Simulation summary

WMoCo6 (P-6m2) by LDA (remark: doubtful: it includes the strain energy of another functional's geometry) → heat of formation -0.15 eV atom⁻¹
MnLaKO<sub>4</sub> (P4/nmm) by PBE+U → heat of formation -2.60 eV atom⁻¹
Pb2ZrTiO6 (P4mm) by LDA → heat of formation -2.74 eV atom⁻¹
AgRu (P4/mmm) by PBEsol → heat of formation 0.66 eV atom⁻¹
SnSi<sub>5</sub>Ge<sub>6</sub> (P-4m2) by PBE (remark: doubtful: it includes the strain energy of another functional's geometry) → heat of formation 0.07 eV atom⁻¹
Mn2Pt3Ni3 (P63/mmc) by PBE → heat of formation -0.21 eV atom⁻¹
LiAg<sub>5</sub>F<sub>6</sub> (P-3m1) by PBEsol (remark: doubtful: it includes the strain energy of another functional's geometry) → heat of formation -1.17 eV atom⁻¹
InNbO4 (Cmmm) by PBE → heat of formation -2.20 eV atom⁻¹
TaGe (P6<sub>3</sub>/mmc) by rev-vdW-DF2 (remark: doubtful: it includes the strain energy of another functional's geometry) → heat of formation -0.13 eV atom⁻¹
CsAlSiO4 (Pnc2) by LDA → heat of formation -3.06 eV atom⁻¹
CrNb<sub>2</sub>Ba<sub>3</sub>O<sub>9</sub> (P-3m1) by PBE+U → heat of formation -3.13 eV atom⁻¹
tetragonal rutile tin dioxide by SevenNet-l3i5 (machine-learned potential) → heat of formation -1.64 eV atom⁻¹ [observed: formation enthalpy -580.7 kJ/mol, or -2.006 eV/atom (tetragonal, 298 K)]
Fe2Co3Ni2 (I4mm) by PBE → heat of formation 0.01 eV atom⁻¹
AlGa<sub>3</sub>Sb<sub>4</sub> (R3m) by MACE-MPA-0 (machine-learned potential) → heat of formation -0.16 eV atom⁻¹
VTa<sub>3</sub>S<sub>10</sub> (P4mm) by PBE → heat of formation -0.49 eV atom⁻¹
In<sub>3</sub>AlO<sub>6</sub> (R3) by MACE-MPA-0 (machine-learned potential) → heat of formation -2.04 eV atom⁻¹